{"formula": "HfSc2MgO6", "sg": "R-3, #148", "xc": "r²SCAN", "reciprocal of the direction-averaged inverse hole effective mass [m_0]": 2.933, "isotropic shear modulus μ (Hill approximation) [GPa]": 78.00, "modulus of elasticity (Hill average) [GPa]": 195.0, "single-crystal elastic constant C11 [GPa]": 361.7, "single-crystal elastic constant C12 [GPa]": 124.9}
{"formula": "BaS2O6", "sg": "R3, #146", "xc": "r2SCAN+D3(BJ)", "remark": "doubtful", "reciprocal of the direction-averaged inverse hole effective mass [m_0]": 1.893}
{"formula": "ordered WSe0.75S0.25Te", "sg": "Cm, #8", "xc": "SCAN", "reciprocal of the direction-averaged inverse hole effective mass [m_0]": 1.257}
{"formula": "ZrZn2O4", "sg": "Imma, #74", "xc": "GGA-PBEsol", "reciprocal of the direction-averaged inverse hole effective mass [m_0]": 1.399, "isotropic shear modulus μ (Hill approximation) [GPa]": 55.69, "modulus of elasticity (Hill average) [GPa]": 149.2, "Poisson's ratio from the Hill-averaged bulk and shear moduli": 0.340, "speed of sound (longitudinal, polycrystalline) [km/s]": 6.318}
{"formula": "Pt2Na2P2SO7", "sg": "Cm, #8", "xc": "r²SCAN", "remark": "doubtful", "reciprocal of the direction-averaged inverse hole effective mass [m_0]": 4.153}
{"formula": "SrMgZn2H8", "sg": "Cmmm", "xc": "r²SCAN", "reciprocal of the direction-averaged inverse hole effective mass [m_0]": 0.529, "frequency of the highest optical mode at Γ in the computed cell [cm⁻¹]": 1684}
{"formula": "Ba4Li3AgSb4", "sg": "Imm2", "xc": "GGA-PBEsol", "reciprocal of the direction-averaged inverse hole effective mass [m_0]": 0.204, "isotropic shear modulus μ (Hill approximation) [GPa]": 26.06, "modulus of elasticity (Hill average) [GPa]": 62.91, "Poisson's ratio from the Hill-averaged bulk and shear moduli": 0.207, "speed of sound (longitudinal, polycrystalline) [km/s]": 3.655}
{"formula": "La3Cs3Te2S4", "sg": "P1, #1", "xc": "vdW-DF", "remark": "doubtful", "reciprocal of the direction-averaged inverse hole effective mass [m_0]": 1.497}
{"formula": "TiZr2S3H3I3", "sg": "Cm, #8", "xc": "rVV10", "reciprocal of the direction-averaged inverse hole effective mass [m_0]": 1.341, "isotropic shear modulus μ (Hill approximation) [GPa]": 24.05, "modulus of elasticity (Hill average) [GPa]": 61.35, "Poisson's ratio from the Hill-averaged bulk and shear moduli": 0.276}
{"formula": "Ga6PSb5", "sg": "Pmm2, #25", "xc": "r²SCAN", "reciprocal of the direction-averaged inverse hole effective mass [m_0]": 0.068}
{"formula": "Cu2CdSiS2TeSe", "sg": "P1", "xc": "GGA-PBEsol", "reciprocal of the direction-averaged inverse hole effective mass [m_0]": 0.267, "isotropic shear modulus μ (Hill approximation) [GPa]": 26.68, "modulus of elasticity (Hill average) [GPa]": 71.25, "frequency of the highest optical mode at Γ in the computed cell [cm⁻¹]": 468.2, "mixing energy relative to Cu2CdSiS2Se2 and Cu2CdSiS2Te2 in the C2 structure [meV atom⁻¹]": 6.328, "Poisson's ratio from the Hill-averaged bulk and shear moduli": 0.335}
{"formula": "LiNa3Cs2F6", "sg": "C2, #5", "xc": "HSE", "remark": "doubtful", "reciprocal of the direction-averaged inverse hole effective mass [m_0]": 2.021}
{"formula": "KCdP", "sg": "P4/nmm", "xc": "r²SCAN", "remark": "doubtful", "reciprocal of the direction-averaged inverse hole effective mass [m_0]": 0.569}
{"formula": "CaSO2", "sg": "Aea2, #41", "xc": "HSE", "reciprocal of the direction-averaged inverse hole effective mass [m_0]": 1.377}
{"formula": "ZnBeTe2", "sg": "P3m1, #156", "xc": "GLLB-SC", "reciprocal of the direction-averaged inverse hole effective mass [m_0]": 0.331}
{"formula": "Sn2ZrS6", "sg": "C2/m, #12", "xc": "optB86b-vdW", "reciprocal of the direction-averaged inverse hole effective mass [m_0]": 0.478}